Computed values

| Compound | Case | Functional | Remark | Δz(HfF4, t = 20.04 fs) [Å] | Δz(HfF4, t = 38.04 fs) [Å] | Δz(HfF4, t = 65.04 fs) [Å] | Δz(HfF4, t = 100.95 fs) [Å] | Δz(HfF4, t = 150.57 fs) [Å] | Δz(HfF4, t = 220.09 fs) [Å] |
|---|---|---|---|---|---|---|---|---|---|
| reconstructed a-HfO2 surface with F | recoil ejection of HfF4 from the surface, one trajectory at a recoil energy of 11.81 eV, collective outward-normal kick to HfF4 including bridging ligands, 2 Hf-O and 3 F-Hf surface bonds, Hf 1.90 Å below the highest atom, 1.19 nm² cell, 0 K | r2SCAN molecular dynamics | may be off, as the trajectory didn't conserve energy well; a learned potential made the glass | 0.57 | 1.00 | 1.52 | 2.02 | 2.52 | 3.02 |